DFT results

formula & functional & remark & segregation energy from its most stable site in bulk Rh (negative if bound) [eV] \\
\hline
diffusion of Si along the Σ9 (114)[11̄0] symmetric tilt grain boundary of fcc Rh & RPBE & the same calculation in r2SCAN missed its lab check & -0.40 \\